Simulation summary

According to MACE-MPA-0 (machine-learned potential), CsAcTeSe (R3m, #160) (uniaxial strain ε = +0.5% along [11-20]) has a ΔE vs. the undeformed cell of 0.138 meV atom⁻¹ and a uniaxial stress σ (positive in tension) of 0.203 GPa. According to DFT (PBEsol), ZnZrF6 (R-3, #148) (+1.6% strain along the [0001] axis, no transverse cell relaxation) has a ΔE vs. the undeformed cell of 0.897 meV atom⁻¹ and a uniaxial stress σ (positive in tension) of 1.341 GPa. According to vdW-DF-cx, K2Na2OSe (P4mm, #99) (biaxial ε∥ = +0.8%, (100) plane) has a ΔE vs. the undeformed cell of 0.473 meV atom⁻¹ and a mean in-plane stress σ∥ (positive = tensile) of 0.470 GPa. At the PET-OMat-S (machine-learned potential) level, ordered SrScIn0.75Ga0.25 (I4mm, #107) (uniaxial strain ε = +1% along [110]) shows a ΔE vs. the undeformed cell of 0.668 meV atom⁻¹ and a uniaxial stress σ (positive in tension) of 0.622 GPa.